Within r2SCAN meta-GGA, an O atom (bonded to 1 In and 3 Zn; 3.58 Å from the defect) at an O vacancy (charge 0; the missing O was bonded to 1 In and 3 Zn; nearest metals In at 1.3 Å, Zn at 1.7 Å, Zn at 2.4 Å, Zn at 2.6 Å and Zn at 3.5 Å) in amorphous oxide of In and Zn in the atomic ratio 1:2 (remark: such values missed their lab check; a learned potential made the glass) is found to have a quadrupole coupling C_Q of ¹⁷O of 2.52 MHz and a field-gradient asymmetry η of 0.59.
Within ωB97M-V/SMD//B3LYP-D4 with no outer waters, the aqueous equilibrium [MoO3(OH)]⁻ + C3H6O3 ⇌ [MoO2(C3H4O3)(OH)(H2O)]⁻ (ligand, in any protonation state: L-lactate) (remark: not checked against measurements, and ωB97M-V/SMD's mean absolute error on binding constants is 8.1 log units) is found to have a log10 of the equilibrium constant at 25 °C of 1.7 and a standard Gibbs energy of reaction at 25 °C of -9.6 kJ/mol.
Within r2SCAN meta-GGA, Al on N's site in a stack of monoclinic HfO2(010) between TiN(001) electrodes (z = 2.4 Å from the electrode's outer plane, interface 1, 5 Ti coordination, 9.4×10¹³ cm⁻²) (remark: one site in one model; the defect moves or rebonds away from this site) is found to have a length of the Al atom's shortest bond, to O of 1.84 Å and a Bader charge of the Al atom of 2.52 e.
Within optB88-vdW//rev-vdW-DF2, the surface reaction CH3CH2CH3_ads → CH3CH2CH2_ads + H_ads on Al3Sc(111), Al/Sc termination (remark: not checked against measurements) is found to have a reaction energy (each species adsorbed separately) of 0.12 eV.
Within scalar-relativistic CCSD(T), an isolated He⁰–La⁰ atom pair (lowest potential curve found, separated-atom asymptote set to zero) (remark: not checked against measurements) is found to have an interaction energy (0.8 Å apart) of 66.79 eV, an interaction energy (0.9 Å apart) of 44.03 eV, an interaction energy (1 Å apart) of 30.00 eV, an interaction energy (1.1 Å apart) of 20.94 eV, an interaction energy (1.2 Å apart) of 14.79 eV and an interaction energy (1.3 Å apart) of 10.47 eV.
the gas-phase dissociative electron attachment e⁻ + Hf(OtBu)2 → Hf(OtBu) + OtBu⁻ was studied in PBE0-D3(BJ)//ωB97X-D3(BJ) (remark: not checked against measurements), where its thermochemical threshold energy at 0 K equals 3.48 eV.
Within r2SCAN+rVV10, the etch step Cl2(g) → Cl (on 1 Ir) + Cl (on 3 Ir) (Cl2 breaking its Cl-Cl bond) on pristine Ir(111) surface (surface unit cell of 1.02 nm²) (remark: not checked against measurements; no saddle was found) is found to have an activation barrier (from the start of the path) of 0.00 eV.
Within ωB97M-V without VV10//ωB97X-D3(BJ), gaseous MnCp(OH) (name: (cyclopentadienyl)(hydroxo)manganese) (remark: not checked against measurements) is found to have a mean static electronic polarizability of 12.5 Å³.
Within HISS, P on O's site in α-Al2O3 (R-3c) (net spin 0 μB at charge +3 and 1 μB at charge +2, in a metastable form at charge +3) (remark: it has rearranged away from the named sites; one charge is never the lowest (negative U); such barriers missed their lab check, and real ones can be far lower) is found to have a classical capture barrier from the configuration-coordinate curves (electron capture at charge +3) of 1.96 eV, a Marcus capture barrier (electron capture at charge +3) of 0.70 eV, a classical capture barrier from the configuration-coordinate curves (hole capture at charge +2) of 0.29 eV and a Marcus capture barrier (hole capture at charge +2) of 0.11 eV.
Within r2SCAN+rVV10, a C atom (bonded to 3 H and Si; one of 3 alike) of intact adsorbed SiMe3(NMe2) on adsorbate-free β-Si3N4(0001) (surface coverage 0.67 nm⁻²) (remark: the surface is metastable, as it has a lower form; at best metastable, as a reacted form is lower) is found to have a bond length C-H of 1.09 Å, a bond length C-Si of 1.87 Å and a height above the adsorbate-free surface's top heavy atom of 2.8 Å.
an unsupported 8-cation-layer (110) slab cleaved from ferroelectric o-ZrO2 (Pca21) (polar c axis, 3 O replaced with F (2 F per O) on each face of a 37 Å² surface cell) was studied in r2SCAN+rVV10 (remark: not checked against measurements; it may have no barrier to the lower form; only metastable), where its effective coordination number in cation layer 1 (counted from the face with the higher vacuum level) equals 5.8, its effective coordination number in cation layer 2 (counted from the face with the higher vacuum level) equals 6.5, its effective coordination number in cation layer 3 (counted from the face with the higher vacuum level) equals 6.8, its effective coordination number in cation layer 4 (counted from the face with the higher vacuum level) equals 6.4, its effective coordination number in cation layer 5 (counted from the face with the higher vacuum level) equals 6.5 and its effective coordination number in cation layer 6 (counted from the face with the higher vacuum level) equals 6.7.
Within r2SCAN+rVV10//rev-vdW-DF2, α-Zn3P2 (P42/nmc) (remark: not checked against measurements) is found to have a harmonic enthalpy of formation at 298 K (from solid Zn and black phosphorus) of -0.260 eV/atom.
the gas-phase reaction MoOCl3 + NH3 → MoOCl2(NH2) + HCl was studied in r2SCAN-D4//PBE0-D3(BJ) (remark: not checked against measurements; the saddle lies below the separated products; the barrier from the reactants' complex may be much higher), where its activation enthalpy at 298 K (one step, from separated reactants) equals 34.5 kJ/mol.
An O atom (in C5O5W; bonded to C; one of 5 alike) of reacted W(CO)6 (split into C5O5W (on Cu) and CO (on Cu)) on bare Cu(111) surface (surface coverage 1.14 nm⁻²) was studied in r2SCAN on r2SCAN+rVV10 geometries (remark: other products may be lower; a charge-transfer final state, so the main line may lie higher), where its Bader charge of O (with the core hole, counting its charge) equals -0.71 e and its adsorbate's gain of Bader electrons with the core hole (which overstates the charge transfer) equals 0.80.
A free-standing 0.62 nm thick (100) film of cubic Au (Fm-3m) (d = 3 ML, current parallel to [001], T = 300 K) was studied in PBEsol + non-self-consistent spin-orbit coupling on rescaled r2SCAN geometries (remark: not checked against measurements), where its ballistic conductance per width (Fermi level shifted by -0.2 eV) equals 7.45 G₀/nm, its ballistic conductance per width (Fermi level shifted by -0.1 eV) equals 7.59 G₀/nm, its ballistic conductance per width (Fermi level shifted by +0.1 eV) equals 7.71 G₀/nm and its ballistic conductance per width (Fermi level shifted by +0.2 eV) equals 7.59 G₀/nm.
An H atom (neighbours In at 1.95 Å (which has 5 O), In at 2.14 Å (5 O), In at 2.43 Å (5 O); nearest O at 2.59 and 2.69 Å) at an O vacancy holding one H (charge +1; as H on metal; the missing O was bonded to 4 In; nearest metals In at 2.1 Å, In at 2.3 Å, In at 2.3 Å, In at 2.5 Å and Ga at 3.5 Å) in a-In–Ga–Zn–O with cation ratio In:Ga:Zn = 3:1:2 was studied in LAK on r2SCAN geometries (remark: such values missed their lab check, which had only other elements; a learned potential made the glass), where its quadrupole coupling C_Q of ²H equals 0.035 MHz and its field-gradient asymmetry η equals 0.33.
Mo(s) formation from MoO2I2(g) and 3 CH3OH(g) with 3 HCHO(g), 2 H2O(g) and 2 HI(g) as by-products was studied in ωB97M(2) with measured sublimation enthalpies (remark: the same calculation in ωB97M-V missed its lab check), where its reaction enthalpy at 298 K equals 2.94 eV.
Within ωB97M-V//ωB97X-D3(BJ), the gas-phase dissociative electron attachment e⁻ + AlMe2(OtBu) → AlMe2⁻ + OtBu (remark: not checked against measurements) is found to have a thermochemical threshold energy at 0 K of 4.23 eV.
Within HSE06 hybrid DFT, hexagonal Ni2Ge (P63/mmc) (DFT-r2SCAN optimised crystal structure) (remark: the lattice has imaginary phonons at 295 K in one or more functionals) is found to have a product ρλ of resistivity and mean free path (constant mean free path, along a) of 7.90 ×10⁻¹⁶ Ω m², a product ρλ of resistivity and mean free path (constant mean free path, along c) of 9.70 ×10⁻¹⁶ Ω m² and a product ρλ of resistivity and mean free path (constant mean free path, from the conductivity's mean over directions) of 8.42 ×10⁻¹⁶ Ω m².
tetragonal IrO2 (P42/mnm) was studied in DFT (PBEsol) (remark: not checked against measurements), where its product ρλ of resistivity and mean free path (constant mean free path, along a) equals 10.6 ×10⁻¹⁶ Ω m², its product ρλ of resistivity and mean free path (constant mean free path, along c) equals 15.3 ×10⁻¹⁶ Ω m² and its product ρλ of resistivity and mean free path (constant mean free path, averaged over directions) equals 11.8 ×10⁻¹⁶ Ω m².
The reaction Ru(tmm)(CO)3 → C7H5O3Ru* + H* (by C-H scission; Ru(tmm)(CO)3 = tricarbonyl(trimethylenemethane)ruthenium) at a full inhibitor layer of ethanol (bound by EtOH → C2H5O* + ½ H2; 5.7 per nm²), less one molecule per cell, on pristine Ru(0001) (surface cell area 1.57 nm², p = 10 Pa) was studied in transition-state theory on rev-vdW-DF2//r2SCAN+rVV10 (remark: not checked against measurements; no path to this product was searched; the inhibitors move aside, over an unknown barrier; with estimated vibrations), where its log10 of the net rate per site in s⁻¹, ignoring competing reactions (150 °C) equals -6.8, its log10 of the net rate per site in s⁻¹, ignoring competing reactions (250 °C) equals -5.8 and its log10 of the net rate per site in s⁻¹, ignoring competing reactions (350 °C) equals -5.0.
Within ωB97M-V//ωB97X-D3(BJ), the gas-phase dissociative electron attachment e⁻ + Rh(acac)(CO) → Rh(acac)⁻ + CO (acac: acetylacetonato) (remark: not checked against measurements; a ground state's spin is unsure; spin-contaminated) is found to have a thermochemical threshold energy at 0 K of 1.47 eV.
the gas-phase dissociative ionization e⁻ + Ge(NMe2)2 → Ge(NMe2) + NMe2⁺ + 2 e⁻ was studied in r2SCAN-D4//ωB97X-D3(BJ) (remark: not checked against measurements; a ground state's spin is unsure; the ion is taken intact, though it has a lower isomer), where its thermochemical threshold energy at 0 K equals 11.30 eV.
Sn_In + H near the interface of amorphous HfO2 on amorphous In2O3 (3.0 Å into the a-In2O3 from interface 1) was studied in r2SCAN meta-GGA (remark: one site in one model; the glass itself may hold the carrier; includes a wider rearrangement of the stack; the same calculation in HSE06 missed its lab check), where its transition level above valence band of amorphous In2O3 (+4/+2) equals 0.35 eV.